Simulation summary

## clean (-111)-oriented monoclinic ZrO2 surface, surface O atom (bonded to O and 3 Zr; 2.5 Å below the adsorbate-free surface's top heavy atom; O-O 1.48 Å, O-Zr 2.21 to 2.28 Å) beside reacted F2 (split into 2 × F (on Zr)), adsorbate coverage of 0.75 per nm²
r2SCAN on r2SCAN+rVV10 geometries results
remark: other products may be lower; less sure, as electrons probably drifted into a level that the hole pulls down
final-state partial charge on O from Bader analysis, including the charge of the core hole: -0.46 e

## barium-doped tetragonal Hf0.5Zr0.5O2 (space group P42/nmc) with Ba on 3.12% of its cation sites and compensating vacancies on 1.56% of its O sites, Zr16Hf15BaO63 SQS supercell, one configuration, matched to the polar phase's (111) plane at -3% biaxial strain, own lowest-energy orientation
HSE06 on r2SCAN+rVV10 geometries results
remark: not checked against measurements; the tetragonal cell is distorted, and is tetragonal only on average
calculated energy band gap (counting any defect levels): 5.62 eV

## amorphous InGaZnO4 surface at a coverage of 6.9 OH per nm², surface Zn atom (bonded to 4 O, and to O of the adsorbate; 2.5 Å below the adsorbate-free surface's top heavy atom) beside reacted CO (turned into CHO2 (with OH from the slab, on In and Zn)), adsorbate coverage of 0.86 per nm²
r2SCAN ΔSCF on r2SCAN+rVV10 geometries results
remark: its lab check passed, but had no case like this; one small patch, and a learned potential made the glass; the surface is metastable, as it has a lower form; its calibration, in a metal, may not carry over; other products may be lower
Zn 2p3/2 core-electron binding energy (CEBE) from the adsorbate-free substrate's vacuum level on a scale anchored to one measured line: 1025.93 eV

## polar orthorhombic (Pca21) ZrO2 with Fe on 12.5% of the cation sites and compensating vacancies on 3.12% of the O sites, stress-free, one quasi-random Zr28Fe4O62 cell, uniform polarization reversal through the tetragonal structure
HSE06 on r2SCAN+rVV10 geometries results
remark: not checked against measurements; the reversed state isn't stable
activation energy to reach the tetragonal phase: 18.9 meV per formula unit

## α-cristobalite SiO2(101) with OSiMe3 and OH coverages of 2.4 and 2.4 nm⁻², O atom (in O4Ru; bonded to Ru, and to C of the surface) of reacted RuO4 (turned into CH3O4Ru (with CH3 from the slab, on Si)), adsorbate coverage of 0.61 per nm²
r2SCAN on r2SCAN+rVV10 geometries results
remark: one of several forms of this termination; other products may be lower
O Bader charge (ground state): -0.86 e

## gas-phase reaction PtCl2(tmeda) → PtCl(tmeda) + Cl, tmeda: tetramethylethylenediamine
a collision-limit estimate on PBE0-D3(BJ) results
remark: not checked against measurements
common logarithm of an upper bound on the high-pressure-limit rate constant in s⁻¹ at 200 °C: -25.0
common logarithm of an upper bound on the high-pressure-limit rate constant in s⁻¹ at 300 °C: -17.5
common logarithm of an upper bound on the high-pressure-limit rate constant in s⁻¹ at 400 °C: -12.2

## ruthenium vacancy on the Al/Ru-terminated (103) face of Ru2Al3 in the Os2Al3 structure, bulk-truncated surface, most stable termination
RPBE results
remark: the same calculation in r2SCAN missed its lab check on pure metals' adatoms; uses lower magnetic states in which it wasn't relaxed
migration barrier along [010]: 1.34 eV
ΔEf + ΔEm for diffusive transport along [010], stoichiometric crystal at 300 °C: 1.61 eV

## C6H6 adsorbed on Ru(0001)
optB88-vdW//rev-vdW-DF2 results
remark: the same calculation in rev-vdW-DF2 missed its lab check
Ead (negative = bound): -2.20 eV
E_form using CH4 gas and H2 gas as references: 4.08 eV